r²SCAN+rVV10 run on monoclinic polymorph of ZrO₂ (space group P21/c), epitaxially strained to the (011) plane of the polar phase at 0% biaxial strain, in its own lowest-energy orientation finished: average Bader charge of Zr = 2.69 e, average Bader charge of O = -1.34 e